| Crystal | Space group | System | Functional | Remark | Harmonic average of the effective mass of holes over crystal directions [m₀] |
|---|---|---|---|---|---|
| rhombohedral Al2B3N5 | R3m | +3% uniaxial strain along [0001] | DFT-PBE | - | 1.071 |
| rhombohedral GaInY2O6 | R3 | at 16 GPa | DFT (LDA) | doubtful | 2.184 |